Simulation summary

| Compound | Space group | Case | Method | Remark | Result |
|---|---|---|---|---|---|
| hafnium rhodium phosphide (HfRhP) | No. 157 | neutral P vacancy (next to 3 Hf and 6 Rh), cell size N_atoms = 27 | SG4 | - | N(E) within ~0.4 eV of E_F 0.477 states/eV per atom |
| Mg2MnI4Br2 | No. 12 | - | HSE06 | - | magnetic moment per atom 0.56 μ_B/atom |
| calcium nickel phosphide (Ca2Ni3P4) | No. 115 | Pt incorporated on the Ni sublattice (site 1 of 3), 1 out of 12 | PBEsol | - | substitution energy E_sub 0.22 eV |
| intermetallic Sr2Pd3AgBi4 | No. 115 | neutral Ag self-interstitial, 30-atom host supercell, chemical potentials taken from the elemental phases | PET-MAD-S 1.6 (machine-learned potential) | - | formation energy 0.96 eV |
| diamond cubic elemental tin(311) slab | - | hydrogen-terminated film, 7.9 Å thick | PBEsol+D3(BJ) | - | electron affinity (EA) 3.94 eV |
| intermetallic Zr4MoIn3 | No. 123 | - | OFR2 | - | N(E) within ~0.4 eV of E_F 0.651 states/eV per atom |
| Zn3STe2 | C222 | Cd substituting for Zn (next to 4 Te), 1 in 12 | BEEF-vdW | doubtful: it includes the strain energy of another functional's geometry | substitution energy E_sub 0.23 eV |
| LiCl | - | (110) film, about 12 Å thick | PBEsol+D3(BJ) | - | calculated minimum direct band gap 3.889 eV |
| MgSc4ZnO8 | R3m | neutral Sc vacancy (6-fold site), 28-atom cell | r2SCAN | - | calculated maximum bandgap in the neighbourhood of the Fermi energy 3.366 eV; calculated occupied-unoccupied gap 0.199 eV |
| TaNiSi | R-3m | Al substituting for Si, 1 in 8 | rev-vdW-DF2 | - | N(E) within ~0.4 eV of E_F 0.562 states/eV per atom |
| Hf2VC3 | P-3m1 | (10-10) surface, 8.2 Å film | r2SCAN | - | mean distance to the closest neighbouring atom 2.004 Å; film thickness (nucleus to nucleus) 7.316 Å; minimum nearest-neighbour distance 1.621 Å |
| GaAlS2Se | No. 8 | Cd incorporated on the Al sublattice, 1 out of 6 | r2SCAN+rVV10 | - | total spin magnetic moment of the cell 1 Bohr magnetons; maximum local spin moment 0.426 Bohr magnetons |
| intermetallic Pd3NiZn2(010) slab | No. 65 | t_film = 12.7 Å | HSE06 | - | magnetic moment per atom 0.18 μ_B/atom |
| Ag2TeI4(101) slab | No. 87 | t_film = 11.0 Å | PBEsol | - | ionisation energy 5.48 eV |
| intermetallic Mg3Y3Zn2Al(10-10) slab | No. 189 | t_film = 13.1 Å | HSE06 | - | N(E) within ~0.2 eV of E_F 0.644 states/eV per atom |
| intermetallic V2Ni3(001) slab | No. 63 | t_film = 8.2 Å | PBEsol | - | surface energy γ 2.56 J m-2 |
| calcium ruthenium silver oxide (Ca2RuAgO6) | No. 146 | K incorporated on the Ca sublattice (site 1 of 2), 1 out of 14 | HSE06 | - | calculated maximum bandgap in the neighbourhood of the Fermi energy 0.757 eV; total spin magnetic moment of the cell 6 Bohr magnetons; maximum local spin moment 1.641 Bohr magnetons |
| manganese rhenium oxide (Mn3ReO6) | No. 14 | (010) face, t_film = 10.5 Å | PBEsol | not the ground state; doubtful: the cell isn't fully relaxed | surface energy γ 0.82 J m-2 |
| In3Ga3PSb5 | No. 6 | - | r2SCAN | - | unit-cell parameter a 7.635 Å; length of lattice vector b 4.409 Å; lattice constant c 10.82 Å; conventional-cell β 90.08 degrees |
| indium aluminum oxide (In3AlO6) | No. 187 | - | PBEsol | - | V/N 12.2 Å^3/atom |
| Ti2Ir2NiCuGa2 | No. 115 | neutral Ti on the Cu site, cell size N_atoms = 32 | GAM | - | N(E) within ~0.4 eV of E_F 0.758 states/eV per atom |
| Ag6SiSO8 | No. 141 | Se incorporated on the Ag sublattice (5-fold site), 1 out of 12 | PBEsol | - | substitution energy E_sub 0.26 eV |
| IrN2 | P21/c | Te substituting for Ir, 1 in 16 | r2SCAN | doubtful | total spin magnetic moment of the cell 1 Bohr magnetons; maximum local spin moment 0.221 Bohr magnetons |
| tantalum tungsten arsenide (Ta5WAs6) | No. 38 | - | rVV10 | - | N(E) within ~0.4 eV of E_F 0.502 states/eV per atom |
| Y2TeSe | No. 160 | Cl incorporated on the Se sublattice, 1 out of 7 | r2SCAN | - | N(E) within ~0.4 eV of E_F 0.455 states/eV per atom |
| intermetallic Nb4Mo3Cr | No. 123 | vanadium incorporated on the Nb sublattice (8-fold site), 1 out of 16 | SG4 | doubtful: it includes the strain energy of another functional's geometry | substitution energy E_sub 0.16 eV |
| Hf4BiAsP2(11-20) slab | No. 187 | t_film = 5.6 Å | r2SCAN | - | mean distance to the closest neighbouring atom 2.538 Å; film thickness (nucleus to nucleus) 4.799 Å; minimum nearest-neighbour distance 2.425 Å |
| Pb2SSe | No. 6 | neutral Se on the S site (site 1 of 3), 24-atom host supercell, chemical potentials taken from the elemental phases | PET-OMat-S (machine-learned potential) | - | formation energy -0.05 eV |
| WMn2Ga | Fm-3m | (110) surface, 6.2 Å film | PBEsol+DMFT | - | largest local d moment surviving at long times in the paramagnet 1.848 Bohr magnetons; max. d-shell μ_inst 2.615 Bohr magnetons; mass enhancement m*/m 3.231 |
| Ca5RhPd4 | P4/mmm | (101) surface, 10.3 Å film | HSE06 | - | calculated bandgap 0.00 eV |
| intermetallic Sr2RhPd3In4 | No. 21 | Hg incorporated on the In sublattice (site 2 of 3), 1 out of 12 | mBEEF | - | N(E) within ~0.4 eV of E_F 0.479 states/eV per atom |
| scandium tungsten carbide (Sc2W2C3) | No. 2 | Ta incorporated on the W sublattice, 1 out of 10 | HSE12s | - | N(E) within ~0.4 eV of E_F 0.251 states/eV per atom |